When K(Si) in alpha-silicon nitride (No. 159) (substitutional on Wyckoff letter c (multiplicity 6), nitrogen coordination number 4, mean neighbour distance 1.74 Å) is calculated with DFT-HSE06 (remark: this charge state isn't settled), the r_min(K–N), charge state q = -3 is 2.47 angstrom and the magnitude of the K displacement from its lattice site for defect charge -3 is 2.36 angstrom.